Simulation summary

TaHfCN in P3m1, on the lattice of TaNbCN by PET-OMat-S (machine-learned potential) -> lowest optical phonon frequency at Γ (imaginary shown as negative) 108.3 cm-1
TaNb₃CB₃ in R3m by MACE-MPA-0 (machine-learned potential) -> lowest optical phonon frequency at Γ (imaginary shown as negative) 116.4 cm-1
TaNbCN in P3m1 by GGA-PBEsol -> lowest optical phonon frequency at Γ (imaginary shown as negative) 98.13 cm-1
ferroelectric LiNbO3 in R3c by r2SCAN meta-GGA -> lowest optical phonon frequency at Γ (imaginary shown as negative) 156.2 cm-1, ⟨ε∞⟩ 4.902, mean long-wavelength refractive index 2.214, linear birefringence (e-ray index minus o-ray index) -0.057; vs observed: electronic permittivity = 4.5 (single crystal, at 1060 nm, square of refractive index at 1.06 um), refractive index = 2.286 (single crystal, n0), size of the birefringence = 0.09 (single crystal, at 589 nm)
ordered ZnSe₀.₅Te₀.₅ in R3m, ε_biax = -3% in the (0001) plane, all other strains zero by Stillinger-Weber (force field) -> lowest optical phonon frequency at Γ (imaginary shown as negative) 76.32 cm-1
B6N5Sb in R32 by GFN1-xTB (tight binding) (remark: doubtful: it relaxed to a cell whose proportions differ from the given one's by over 8%) -> lowest optical phonon frequency at Γ (imaginary shown as negative) -211.9 cm-1
Mg₃SeTe₂ in P3m1 by PET-MAD-S 1.6 (machine-learned potential) -> lowest optical phonon frequency at Γ (imaginary shown as negative) 36.14 cm-1
ScCu₂GaO₄ in P3̄m1 by GGA-PBEsol -> lowest optical phonon frequency at Γ (imaginary shown as negative) 42.94 cm-1, ⟨ε∞⟩ 6.064, mean long-wavelength refractive index 2.463
ordered GaTe₀.₁₂₅Se₀.₈₇₅ in P3m1 by PET-OMat-S+D3(BJ) (machine-learned potential) -> lowest optical phonon frequency at Γ (imaginary shown as negative) 12.18 cm-1
NbTeSe, sheet by GGA-PBEsol -> lowest optical phonon frequency at Γ (imaginary shown as negative) -86.31 cm-1
YSc₄N₅ in Immm by PET-OMAD-S (machine-learned potential) -> lowest optical phonon frequency at Γ (imaginary shown as negative) 159.4 cm-1
ordered In₀.₅Ga₀.₅S₀.₅Se₀.₅ in P6̄m2 by PET-OMat-S+D3(BJ) (machine-learned potential) -> lowest optical phonon frequency at Γ (imaginary shown as negative) 19.40 cm-1
ScAlS₂Se in P2/m by GGA-PBEsol -> lowest optical phonon frequency at Γ (imaginary shown as negative) 66.09 cm-1
hcp Re in P6₃/mmc, under biaxial strain of +3% in the (112̄0) plane by r2SCAN meta-GGA -> lowest optical phonon frequency at Γ (imaginary shown as negative) -65.63 cm-1
Sr₂H₂ClBr in P4mm by GGA-PBEsol -> lowest optical phonon frequency at Γ (imaginary shown as negative) 90.38 cm-1, ⟨ε∞⟩ 3.896, mean long-wavelength refractive index 1.974, linear birefringence (e-ray index minus o-ray index) 0.005
ordered Sn₀.₂₅Ge₀.₁₂₅Si₀.₆₂₅ in R3m by GFN1-xTB (tight binding) -> lowest optical phonon frequency at Γ (imaginary shown as negative) 24.82 cm-1
Sn₂LaTaO₆ in C2/m by MACE-MPA-0+D3(BJ) (machine-learned potential) -> lowest optical phonon frequency at Γ (imaginary shown as negative) -76.67 cm-1
stannite-type Cu₂HgGeS₄ by SevenNet-0+D3(BJ) (machine-learned potential) -> lowest optical phonon frequency at Γ (imaginary shown as negative) 40.64 cm-1
SnSe₂ in P3̄m1, constrained to the PtSe₂ lattice by PBE+D3(BJ) -> lowest optical phonon frequency at Γ (imaginary shown as negative) 184.1 cm-1
ordered AgInSe₀.₅S₁.₅ in C2 by GGA-PBEsol -> lowest optical phonon frequency at Γ (imaginary shown as negative) 27.59 cm-1
ordered In₀.₅Al₀.₂₅Ga₀.₂₅Sb₀.₇₅As₀.₂₅ in Amm2 by PET-OMat-S+D3(BJ) (machine-learned potential) -> lowest optical phonon frequency at Γ (imaginary shown as negative) 29.71 cm-1
ordered Ge₀.₇₅Si₀.₂₅ in P3̄m1, +1.6% [0001] uniaxial strain by PET-OMAD-S (machine-learned potential) -> lowest optical phonon frequency at Γ (imaginary shown as negative) 51.20 cm-1
ordered Sn₀.₅Si₀.₅O₂ in Cmmm, under biaxial strain of +2.4% in the (001) plane by PET-OMAD-S (machine-learned potential) -> lowest optical phonon frequency at Γ (imaginary shown as negative) 166.0 cm-1
MoSSe, atomically thin sheet, in-plane strain: +1.2%, biaxial by Stillinger-Weber (force field) -> lowest optical phonon frequency at Γ (imaginary shown as negative) 124.2 cm-1